- amorphous InGaZnO4 of low density (5.53 g/cm³), O atom (bonded to 3 In and 1 Zn; 3.91 Å from the defect) at an O vacancy holding one H (charge +1; as H on metal; the missing O was bonded to 4 In; nearest metals In at 2.2 Å, In at 2.3 Å, In at 2.5 Å, In at 2.5 Å and Ga at 3.5 Å): LAK on r2SCAN geometries (remark: such values missed their lab check; a learned potential made the glass) oxygen-17 quadrupolar coupling C_Q -2.24 MHz